With HSE06, we obtain for Pr2Mo3O12 (space group C2/c) a calculated density of 4.97 g/cm3 and a decomposition energy (negative if stable) of 19 meV atom⁻¹. Experiment gives Pr2Mo3O12 (phase not stated) a density of 4.84 g/cm³.
With r2SCAN, we obtain for ZnGaON (space group Pca2_1) a modulus of elasticity in shear of 73 GPa and an elastic modulus of 192 GPa.
With r2SCAN, we obtain for Cd3Zn12MnSe16 (space group I-43m) (remark: the magnetic order is undecided) a largest atomic magnetic moment of 4.28 μB, a saturation magnetisation μ_0M_s of 0.08 T and a ferromagnetic stabilization energy relative to the lowest competing magnetic order of -2 meV per magnetic atom.
Calculations on the (112) surface of Ca4In2N (space group I41/amd) with r2SCAN yield an electron work function of 2.69 eV.
Calculations on Cu2SnTeSe2 (space group Imm2) with r2SCAN yield a calculated density of 5.89 g/cm3, a decomposition energy (negative if stable) of 27 meV atom⁻¹ and a cohesion energy of 3.34 eV/atom.
With r2SCAN, we obtain for Li2NiSi (space group F-43m) an E_f of -0.34 eV/atom.
With r2SCAN, we obtain for the (110) surface of HfRh2Au (space group P4/mmm) an electron work function of 4.30 eV.
With band alignment in G0W0 (on r²SCAN's bands), we obtain for the (101) surface of KLi2SbS4 (space group I-42m) (remark: about 1.4 eV more on a face of like energy) an IP (G0W0, most stable surface) of 6.41 eV and a G0W0 electron affinity of the most stable surface of 2.32 eV.